Calculated properties

DFT-r2SCAN run on SrIrGa2 (space group Cmcm, no. 63) finished: per-atom electron population of the occupied Ir(5d) states = 8.2, E_F-referenced center of mass of the occupied Ir 5d partial DOS = -2.60 eV, per-atom electron population of the occupied Ga(4s) states = 1.2, E_F-referenced center of mass of the occupied Ga 4s partial DOS = -6.51 eV, per-atom electron population of the occupied Ga(4p) states = 2.3, E_F-referenced center of mass of the occupied Ga 4p partial DOS = -2.99 eV
r2SCAN+U run on Ba2Mn2F11 (space group P32, no. 145) finished: c-axis electron effective mass = 2.5 m0
r2SCAN+rVV10 run on FrNdSe2 (space group R-3m, no. 166) (remark: 4f levels left out) finished: calculated E_g^dir = 2.55 eV, calculated E_gap with SO coupling = 1.92 eV, calculated minimum direct band gap with spin-orbit coupling = 2.35 eV
r2SCAN+rVV10 run on Ra2MgAs2 (space group Ibam, no. 72) finished: average atomic basin volume of radium from Bader analysis = 34.8 Å³, average atomic basin volume of magnesium from Bader analysis = 6.8 Å³, average atomic basin volume of arsenic from Bader analysis = 46.3 Å³
DFT-r2SCAN run on La2CoGa2 (space group C2/m) finished: NN Co–Ga separation = 2.48 Å, NN La–Co separation = 2.98 Å, NN La–Ga separation = 3.13 Å
r2SCAN+rVV10 shifted to the HSE06 gap run on NiSc7Br12 (space group R-3, no. 148) finished: long-wavelength index of refraction = 2.67, ε_inf = 7.12, refractive index at a wavelength of 589 nm = 2.50, birefringence Δn at long wavelengths = 0.234, birefringence at a wavelength of 589 nm = 0.818, photon energy at which the direct absorption coefficient reaches 1 μm⁻¹ = 1.09 eV
r2SCAN+rVV10 run on Rb3NpPu3S8 (space group R-3m, no. 166) finished: conduction-band density-of-states effective mass = 6.2 m0, N_C (300 K) = 3.9e+20 cm^-3, CB1–CB2 separation within the CBM spin channel = 0.03 eV, energy offset to the CBM of the other spin channel = 0.90 eV, effective mass of a hole (m*_h) = 2.9 m0, m_h* (DOS) = 2.0 m0
DFT-r2SCAN run on SrRhRuO6 (space group P312, no. 149) finished: per-atom electron population of the occupied Rh(4d) states = 6.8, centroid of the occupied Rh 4d PDOS (E_VBM = 0) = -3.84 eV, per-atom electron population of the occupied Ru(4d) states = 5.5, centroid of the occupied Ru 4d PDOS (E_VBM = 0) = -4.68 eV, per-atom electron population of the occupied O(2p) states = 4.8, centroid of the occupied O 2p PDOS (E_VBM = 0) = -3.58 eV
DFT-r2SCAN run on Ni3IrZn (space group P21/c) finished: Ni 3d PDOS at E_F (states/eV/Ni atom) = 0.83, Ir 5d PDOS at E_F (states/eV/Ir atom) = 0.97, Zn 3d PDOS at E_F (states/eV/Zn atom) = 0.015
DFT-r2SCAN run on Cr2OSe (space group P21/m, no. 11) finished: bulk modulus = 89 GPa
r2SCAN+rVV10 run on PuOI (space group P4/nmm) finished: main component V_zz of the EFG tensor at O = 0.85 ×10²¹ V/m², EFG asymmetry (O) = 0.80, magnitude of e²qQ/h at the O site = 0.525 MHz, position of the highest-frequency peak in the oxygen NQR spectrum = 0.143 MHz, main component V_zz of the EFG tensor at I = -4.23 ×10²¹ V/m², EFG asymmetry (I) = 0.44
r2SCAN+rVV10 run on C10H13NO5 (space group P-1, no. 2) finished: average C Bader charge = 0.27 e, average H Bader charge = 0.38 e, average O Bader charge = -1.27 e, average N Bader charge = -1.39 e
DFT-r2SCAN run on Hf6WBi2 (space group P-62m, no. 189) finished: average Hf Bader charge = 0.96 e, average W Bader charge = -2.48 e, average Bi Bader charge = -1.64 e
r2SCAN shifted to the HSE06 gap run on CsLiCdF4 (space group P21/m, no. 11) finished: long-wavelength index of refraction = 1.51, ε_inf = 2.27, refractive index at a wavelength of 589 nm = 1.52, birefringence Δn at long wavelengths = 0.012, birefringence at a wavelength of 589 nm = 0.012, Abbe number = 76
DFT-r2SCAN run on type-I clathrate Ge19P4Br4 finished: splitting of the top two valence bands = 0.00 eV
DFT-r2SCAN run on La2Co2Sn2C (space group C2/m) (remark: metallic, and in good metals electrons carry most of the heat) finished: B/G ratio = 2.22, longitudinal sound velocity = 4.33 km s⁻¹, transverse speed of sound = 2.30 km s⁻¹, mean acoustic wave velocity = 2.57 km s⁻¹, Debye characteristic temperature = 278 K, glass limit of κ_lat = 0.66 W m-1 K-1
r2SCAN+U run on Zn2NiTa2O8 (space group C2/c, no. 15) finished: second-order elastic constant C11 = 212 GPa, second-order elastic constant C12 = 121 GPa, second-order elastic constant C13 = 83.0 GPa, second-order elastic constant C22 = 287 GPa, second-order elastic constant C23 = 128 GPa, second-order elastic constant C33 = 271 GPa
r2SCAN+U run on NiCr3(SO4)6 (space group R3) finished: magnetic moment = 0.18 μ_B/atom
DFT-r2SCAN run on HfTi3Ga4 (space group Pmma, no. 51) finished: DOS at the Fermi level = 0.57 per eV per atom
r2SCAN+rVV10 run on C15H13NO7S (space group P-1, no. 2) finished: average atomic basin volume of carbon from Bader analysis = 9.7 Å³, average atomic basin volume of hydrogen from Bader analysis = 6.3 Å³, average atomic basin volume of oxygen from Bader analysis = 16.1 Å³, average atomic basin volume of nitrogen from Bader analysis = 7.1 Å³, average atomic basin volume of sulfur from Bader analysis = 5.8 Å³
DFT-r2SCAN run on La2Rh4Zn3 (space group Cmce) finished: plasma energy = 2.33 eV, Fermi-surface rms average of v_F = 3.01 ×10⁵ m/s, interconnect figure of merit ρλ = 29.6 ×10⁻¹⁶ Ω m², min. plasma freq. = 2.11 eV, largest intraband plasma frequency = 2.47 eV, resistivity–mean free path product along the best axis = 27.0 ×10⁻¹⁶ Ω m²
r2SCAN+SOC run on Ag6SeSCl2 (space group P1, no. 1) finished: r2SCAN band gap with spin-orbit coupling = 0.94 eV
DFT-r2SCAN run on FePd6Cu (space group P4/mmm) finished: average Fe Bader charge = 0.87 e, average Pd Bader charge = -0.19 e, average Cu Bader charge = 0.28 e
r2SCAN+rVV10 shifted to the HSE06 gap run on C16H15N3O6 (space group P1, no. 1) finished: photon energy at which the direct absorption coefficient reaches 1 μm⁻¹ = 2.77 eV, calculated E_onset − E_g = 0.14 eV, photon energy at which the direct absorption coefficient reaches 10 μm⁻¹ = 2.77 eV, linear absorption coefficient (direct transitions, 589 nm) = 0.00 per μm, limiting efficiency of a 0.5-micrometre-thick solar cell based on the direct absorption spectrum = 5.7 %
DFT-r2SCAN run on ZrFe4Au (space group F-43m, no. 216) finished: calculated E_gap with SO coupling = 0.00 eV
DFT-HSE06 run on (H3O)AsF6 (space group P-1, no. 2) finished: calculated bandgap energy = 7.95 eV
r2SCAN+rVV10 run on LaMg5Sb4 (space group P-3m1, no. 164) finished: plasma energy = 2.56 eV, Fermi-surface rms average of v_F = 5.20 ×10⁵ m/s, interconnect figure of merit ρλ = 40.5 ×10⁻¹⁶ Ω m², min. plasma freq. = 0.81 eV, largest intraband plasma frequency = 3.08 eV, resistivity–mean free path product along the best axis = 28.3 ×10⁻¹⁶ Ω m²
DFT-r2SCAN run on Zr3Cu5 (space group P4/mmm, no. 123) finished: shortest Cu–Cu bond length = 2.60 Å, NN Zr–Cu separation = 2.72 Å
DFT-r2SCAN run on cubic Laves phase CaIr2 finished: absorption cross section per unit volume of a small sphere in water from 400 to 700 nm = 9.3 μm²/μm³, absorption cross section per unit volume of a small sphere in water from 700 to 1350 nm = 2.4 μm²/μm³
DFT-r2SCAN run on Ag3Zn4Ga2 (space group P3m1) finished: ε_2^inter(3 eV) = 8.0, ε_2^inter(5 eV) = 2.5
DFT-r2SCAN run on BiRhTiO6 (space group P312, no. 149) finished: bulk modulus = 110 GPa
r2SCAN+rVV10 run on BaLaAgCl6 (space group P-31c, no. 163) finished: splitting of the top two valence bands = 0.00 eV